Within DFT (PBEsol), fluorite TiO2 [Fm-3m] is found to have a hole mass (harmonic mean over directions) of 0.565 m_e. Experiment gives TiO2 (anatase, I41/amd) a hole mass of 0.8 m_e.